compound; symmetry; functional; result
MgHgZn2S4; P3m1; DFT (PBEsol); "C13 46.10 GPa; C33 121.3 GPa; C44 19.42 GPa; VRH Poisson's ratio 0.345; speed of sound (longitudinal, polycrystalline) 4.547 km/s; speed of sound (shear waves, polycrystal) 2.211 km/s"
NaLi2AsBr6; R-3; DFT (PBEsol); "C13 6.77 GPa; C33 17.00 GPa; C44 5.95 GPa; VRH Poisson's ratio 0.249; speed of sound (longitudinal, polycrystalline) 2.680 km/s; speed of sound (shear waves, polycrystal) 1.549 km/s"
NaHfS2; R-3m; HSE06 hybrid DFT; "C13 35.10 GPa; C33 101.0 GPa; C44 37.44 GPa; VRH Poisson's ratio 0.239; speed of sound (longitudinal, polycrystalline) 4.629 km/s; speed of sound (shear waves, polycrystal) 2.709 km/s"
Ba2FeAuN; P4/mmm; DFT (PBEsol); "C13 22.64 GPa; C33 252.9 GPa; C44 18.81 GPa; maximum local spin moment 0.494 Bohr magnetons; VRH Poisson's ratio 0.294; speed of sound (longitudinal, polycrystalline) 3.685 km/s"
In5GaP6; P3m1; DFT (PBEsol); "C13 37.21 GPa; C33 140.0 GPa; C44 27.98 GPa; VRH Poisson's ratio 0.289; HV (empirical estimate) 5.087 GPa; speed of sound (longitudinal, polycrystalline) 4.920 km/s"
ZnGa2SnN4; I-4; DFT (PBEsol); "C13 136.0 GPa; C33 228.3 GPa; C44 123.0 GPa; VRH Poisson's ratio 0.285; speed of sound (longitudinal, polycrystalline) 6.642 km/s; speed of sound (shear waves, polycrystal) 3.640 km/s"
Ti5Co; P4/mmm; DFT (PBEsol); "C13 109.3 GPa; C33 152.8 GPa; C44 67.79 GPa; maximum local spin moment 0.358 Bohr magnetons; VRH Poisson's ratio 0.331; speed of sound (longitudinal, polycrystalline) 6.060 km/s"
IrCu2; P-3m1; HSE06 hybrid DFT; "C13 113.1 GPa; C33 309.3 GPa; C44 62.27 GPa; VRH Poisson's ratio 0.309; speed of sound (longitudinal, polycrystalline) 4.856 km/s; speed of sound (shear waves, polycrystal) 2.553 km/s"
BeIn2SiN4; I-42m; DFT (PBEsol); "C13 135.4 GPa; C33 265.7 GPa; C44 109.6 GPa; VRH Poisson's ratio 0.286; speed of sound (longitudinal, polycrystalline) 6.987 km/s; speed of sound (shear waves, polycrystal) 3.827 km/s"
Ti2Pt2GeSi; R3m; DFT-LDA; "C13 120.5 GPa; C33 307.8 GPa; C44 62.93 GPa; VRH Poisson's ratio 0.328; speed of sound (longitudinal, polycrystalline) 5.323 km/s; speed of sound (shear waves, polycrystal) 2.693 km/s"
BeZn2STe2; P63mc; PBEsol+D3(BJ); "C13 36.94 GPa; C33 141.4 GPa; C44 23.12 GPa; VRH Poisson's ratio 0.299; speed of sound (longitudinal, polycrystalline) 4.456 km/s; speed of sound (shear waves, polycrystal) 2.385 km/s"
RuPdSi2; P4/mmm; DFT (PBEsol); "C13 192.1 GPa; C33 241.9 GPa; C44 61.19 GPa; orientationally averaged unscreened plasma frequency 5.639 eV; intraband plasma energy for polarisation parallel to the basal plane 5.634 eV; ħω_p,c 5.651 eV"